Computed values

GeAsSe in C2/m, Br on Se's site / r2SCAN+rVV10 with HSE06 band edges (remark: further charges may be stable) / transition level above valence band (+1/-1) 0.68 eV / transition level below conduction band (+1/-1) 0.41 eV